Calculated properties

When the (010) face of Mn2Fe3Pd (space group C2/m, No. 12) (3.5 Å slab) is calculated with DFT (PBEsol), the density of states within about 0.2 eV of the Fermi energy is 1.202 states/eV per atom, the degree of spin polarisation around EF is -56.51 % and the largest atomic spin magnetic moment is 3.684 Bohr magnetons.

We ran DFT (PBEsol) on a neutral O monovacancy (V_O) in MgSnC2O6 (space group R-3, No. 148) (supercell size: 40 atoms) and found that its calculated widest gap in the density of states around EF is 2.468 eV and its calculated gap between the highest occupied and lowest unoccupied levels is 2.468 eV.